Computed values

formula  space group  system  theory  closest tungsten–sulfur distance, charge state -2 [Å]  W off-site displacement, q = -2 [Å]
triclinic ordered GeSe0.75S0.25  P-1, No. 2  W replacing Ge, ordered alloy, Wyckoff position 2i with 1 S and 2 Se neighbors at an average distance of 2.53 Å  hybrid DFT (HSE06)  2.46  0.85